formula & symmetry & case & method & remark & result & measured \\
\hline
Rh2O3(II)-type In2O3 (010) surface & - & d_slab = 5.5 Å & BLYP & - & electron affinity χ 5.29 eV & In2O3 (Ia-3): electron affinity 4.3 eV \\
PbSnS2 & P2_1/m & nanosheet, thickness 1 layer & rev-vdW-DF2 & doubtful & CBM effective mass 1.20 mₑ & - \\
Mg3S2Te & P3m1 & Zn-on-Mg substitution (next to 1 S and 3 Te), substitution level 1/12 & r²SCAN+rVV10 & doubtful: it includes the strain energy of another functional's geometry & ΔE_sub 0.94 eV & - \\
Ti4C3 & C2/m & ε_biaxial = +3%, strain plane (10-10) & DFT-LDA & - & N(E) within ~0.4 eV of EF 0.620 states/eV per atom & - \\
In5GaAs3P3 & Pm & - & DFT-LDA & - & average volume per atom 25.2 A^3/atom & - \\
Hf2PtNiGe2 (11-20) surface & R3m & d_slab = 4.2 Å & DFT (PBE) & - & electron affinity χ 3.80 eV & - \\
ordered In0.25Ga0.75Sb & P-43m & - & PET-MAD-S 1.6 (machine-learned potential) & - & Hill shear modulus 25.71 GPa; VRH-averaged elastic modulus E 64.94 GPa; frequency of the highest optical mode at Γ in the computed cell 209.7 cm^-1; alloy formation enthalpy from the F-43m parent compounds InSb and GaSb 16.86 meV/atom; Poisson's ratio (Voigt–Reuss–Hill average) 0.263; calculated Vickers hardness (empirical relation) 3.883 GPa & - \\
Sc2PtLi & Fm-3m & - & DFT (PBE) & - & average volume per atom 18.0 A^3/atom & - \\
CoNi2Si6 & P-3m1 & - & DFT (PBE) & - & N(E) within ~0.2 eV of EF 0.169 states/eV per atom & - \\
K2Sb2ZrS6 & P-3 & - & DFT (PBE) & - & calculated largest energy gap near the Fermi level 1.586 eV; calculated occupied-unoccupied gap 1.586 eV & - \\
ordered In0.4Al0.6As & Cm & neutral In vacancy, supercell of 30 atoms & revTPSS & doubtful: the moment doesn't fit the electron count, so bands are partly filled on this k-mesh & calculated largest energy gap near the Fermi level 0.774 eV; calculated occupied-unoccupied gap 0.000 eV & - \\
WPtTe4 & P2_1/m & - & PBE+D3(BJ) & - & N(E) within ~0.4 eV of EF 0.452 states/eV per atom & - \\
CoNiSi4 & P4/mmm & Cu-on-Ni substitution, substitution level 1/4 & DFT (PBE) & - & ΔE_sub 1.71 eV & - \\
HAl5O8 & P6_3mc & Si-on-Al substitution (site 1 of 3), substitution level 1/10 & hybrid DFT (HSE06) & - & calculated largest energy gap near the Fermi level 3.773 eV; calculated occupied-unoccupied gap 1.226 eV; net magnetic moment of the simulation cell (spin only) 1 μ_B; largest single-site spin moment (m_max) 0.158 μ_B & - \\
W2NiAl5 & P4/mmm & neutral W vacancy (next to 12 Al), supercell of 32 atoms & DFT (PBEsol) & - & largest single-site spin moment (m_max) 0.000 μ_B & - \\
Cu2InAlO4 & P-3m1 & - & DFT (PBE) & - & heat of formation -1.51 eV/atom & - \\
ordered CoNiSi0.5Ge0.5 & Pm & Au-on-Ni substitution (site 1 of 4), x_Au = 12.5% & DFT (PBE) & - & N(E) within ~0.4 eV of EF 0.763 states/eV per atom; near-EF spin polarization -14.85 %; net magnetic moment of the simulation cell (spin only) 2.056 μ_B; largest single-site spin moment (m_max) 0.486 μ_B & - \\
Ga4Al2As5N & Pm & neutral As-on-Ga antisite (site 1 of 4), 24-atom host supercell, chemical potentials taken from the elemental phases & DFT (r2SCAN) & - & formation energy E_f 1.99 eV & - \\
delafossite YCuO2 & R-3m & (11-20) surface, 5.3 Å film & revPBE & - & ionization potential 3.28 eV & - \\
AuGaTe2 & P3m1 & - & optB88-vdW & doubtful & average vF 3.511 10⁵ m/s & - \\
Ta3W5 & Pmmm & - & DFT (PBEsol) & - & N(E) within ~0.4 eV of EF 0.548 states/eV per atom & - \\
AlB3N3P & Cm & (010) surface, 4.2 Å film & HSE06@PBE & - & calculated band gap 1.54 eV & - \\
ordered Ta0.5Nb0.5C & P4/mmm & Hf-on-Nb substitution, substitution level 1/8 & DFT (r2SCAN) & doubtful & ΔE_sub -0.98 eV & - \\
Ir2PtPdSi4 & Pm & - & DFT (PBE) & - & N(E) within ~0.4 eV of EF 0.190 states/eV per atom & - \\